Compound; Symmetry; Case; Functional; Remark; Result; experiment
La2OS2; -; (010) film, about 8 Å thick (on the ordered crystal's own axes), with Te for the outermost S; r2SCAN; -; calculated smallest valence-to-conduction band gap at the same k-point 0.882 eV; -
Ti7FeCo5; Cm; -; EAM (force field); doubtful: it relaxed to a cell whose proportions differ from the given one's by over 8%; "modulus of rigidity (Hill average) 46.48 GPa; Hill-averaged Young's modulus 125.6 GPa; max. Γ phonon freq. (computed cell) 375.9 cm-1; energy of mixing ΔE_mix (reference states: Ti7Co6 and Ti7Fe6, both in space group R-3m) -1.606 meV/atom; Poisson's ratio from the Hill-averaged bulk and shear moduli 0.351; polycrystalline longitudinal sound velocity 5.777 km s⁻¹"; -
hexagonal Hf3Rh2PdAl3; #189; (10-10) surface plane, 6.2 Å film; r2SCAN; -; "mean distance to the closest neighbouring atom 2.613 angstrom; vertical distance between the film's topmost and bottommost nuclei 4.667 angstrom; minimum nearest-neighbour distance 2.535 angstrom"; -
orthorhombic ScRhGe; #62; hafnium at the scandium position, 1 in 8; WC; doubtful: it includes the strain energy of another functional's geometry; substitution energy E_sub 0.38 eV; -
tetragonal LaAgOSe; #129; neutral lanthanum-site vacancy, 32-atom cell, from the pure elements; HSE06; doubtful: it includes the strain energy of another functional's geometry; formation enthalpy 11.26 eV; -
UO2F2; R-3m; -; r2SCAN; -; hole eff. mass (directional harmonic avg.) 4.082 m₀; -
cubic CdRh2O4; #227; neutral rhodium-site vacancy, 28-atom cell; HSE06; doubtful: a hybrid seldom loses a moment, so this one has probably kept a false state from its start; "calculated largest gap near E_F 1.130 eV; calculated energy separation between the highest filled and lowest empty states 0.000 eV; net spin magnetic moment per cell 0.000 μB; largest local magnetic moment (spin contribution) 0.040 μB"; -
hexagonal Zr2NiZn3; #194; tantalum at the zirconium position, 1 in 12; HSE06; -; substitution energy E_sub 0.97 eV; -
CaYS2; R-3m; Ta substituting for Ca, 1 in 7; r2SCAN+rVV10; -; density of states N(E) averaged over approximately E_F ± 0.4 eV 0.306 states/eV per atom; -
tetragonal Sr4Mg3; #139; (101) surface plane, 8.1 Å film; LDA; -; density of states N(E) averaged over approximately E_F ± 0.2 eV 1.039 states/eV per atom; -
hexagonal SrAu2In; #194; (10-10) surface plane, 12.4 Å film; PBEsol; -; γ_surf 0.94 J m-2; -
chalcopyrite AgInS2; #122; tantalum at the silver position, 1 in 10; HSE06; doubtful: the moment doesn't fit the electron count, so bands are partly filled on this k-mesh; "calculated largest gap near E_F 1.262 eV; calculated energy separation between the highest filled and lowest empty states 0.000 eV; net spin magnetic moment per cell 0.501 μB; largest local magnetic moment (spin contribution) 0.593 μB"; undoped AgInS2 (chalcopyrite, I-42d): band gap 1.87 eV (300 K)
rhombohedral MgSc2Pd4Sn; #166; (11-20) surface plane, 11.4 Å film; vdW-DF2; doubtful: it includes the strain energy of another functional's geometry; γ_surf 0.87 J m-2; -
tetragonal Ag3Cu; #129; (100) surface plane, 8.5 Å film; PET-OMAD-S (machine-learned potential); -; γ_surf 1.31 J m-2; -
triclinic TiMo3Se7Te; #1; chlorine at the selenium position (site 3 of 7), 1 in 14; r2SCAN+D3(BJ); -; "unit-cell edge length a 3.354 angstrom; unit-cell edge length b 5.848 angstrom; c 13.30 angstrom; average distance from the dopant site to its 3 nearest neighbors 2.484 angstrom; volume change per atom -1.728 %"; -
Hf2Ti2Al3; Cmmm; neutral Al-on-Hf antisite, 28-atom cell; PBEsol; -; density of states N(E) averaged over approximately E_F ± 0.4 eV 0.641 states/eV per atom; -
trigonal NiAgCu2In2; #156; (11-20) surface plane, 4.4 Å film; PBEsol; -; γ_surf 1.01 J m-2; -
Ru11Rh3; P3m1; Ag substituting for Ru (site 11 of 11), 9.09% Ag; r2SCAN; -; density of states N(E) averaged over approximately E_F ± 0.4 eV 0.904 states/eV per atom; -
monoclinic Fe5O8; #12; (110) surface plane, 4.8 Å film; PBEsol; doubtful; γ_surf 1.10 J m-2; -
triclinic Sr3PdGa3; #2; neutral gallium-site vacancy (next to 2 Ga), 28-atom cell; r2SCAN; -; largest displacement of a host atom 0.270 angstrom; -
Ge2BiInTe5; P3m1; Zn substituting for In, 1 in 4; rVV10; -; density of states N(E) averaged over approximately E_F ± 0.4 eV 0.270 states/eV per atom; -
trigonal PbZnSeTe; #156; sheet, 1 layer; HSE06+D3; -; "mean distance to the closest neighbouring atom 2.684 angstrom; geometric thickness (center to center of the outermost atoms) 4.992 angstrom; unit-cell edge length a 4.264 angstrom"; -
Rh3Cu; P-6m2; -; PBEsol; without LO-TO splitting; highest optical phonon frequency at Γ 259 cm-1; -
Ni3GeSi2; -; (001) film, about 8 Å thick ({101} on the underlying tetragonal axes), with Pt for the outermost Ni; LDA; -; density of states N(E) averaged over approximately E_F ± 0.2 eV 0.452 states/eV per atom; -
monoclinic ZrSnPtS6; #8; neutral tin-site vacancy, 36-atom cell; r2SCAN+rVV10; -; "average displacement of first-nearest-neighbor atoms away from the defect site -0.379 angstrom; largest displacement of a host atom 2.007 angstrom"; -
rhombohedral Pb3CdS2Se2; #166; (11-20) surface plane, 4.2 Å film; SCAN+rVV10; doubtful: it includes the strain energy of another functional's geometry; γ_surf 0.31 J m-2; -
Al5As3Sb2; R3m; Ge substituting for As (site 1 of 3), 1 in 21; r2SCAN+SOC; doubtful: it includes the strain energy of another functional's geometry; substitution energy E_sub 1.45 eV; -
RhAsTe; -; (001) film, about 12 Å thick, with P for the outermost As; HISS; -; conduction band minimum below the vacuum level 4.62 eV; -
tetragonal BaYPt2; #123; (110) surface plane, 10.1 Å film; r2SCAN; -; calculated bandgap energy 0.00 eV; -
orthorhombic Ag2Cu3Al8; #65; -; HSE06; doubtful: it includes the strain energy of another functional's geometry; formation energy from the elements -0.07 eV/atom; -
LaZnRhGe2; I-4m2; (100) surface, 8.3 Å film; optB88-vdW; doubtful: it includes the strain energy of another functional's geometry; γ_surf 1.28 J m-2; -
Sr2Ag3In6; P31m; neutral Sr vacancy, 33-atom cell; r2SCAN; -; "average displacement of first-nearest-neighbor atoms away from the defect site -0.022 angstrom; largest displacement of a host atom 0.231 angstrom"; -